DFT results

Crystal & System & Method & Remark & ⁷¹Ga C_Q [MHz] \\
\hline
amorphous InGaZnO$_{4}$ cooled from the melt at 3 K/ps & Ga atom (bonded to 4 O at 1.80 to 1.87 Å), quenched structure 5, no defects & LAK on r²SCAN geometries & such values missed their lab check; a learned potential made the glass & 17.4 \\